{"formula": "YHf4Co5", "sg": "P4/mmm", "xc": "PET-OMat-S (machine-learned potential)", "remark": "without LO-TO splitting", "highest zone-center phonon [cm⁻¹]": 190}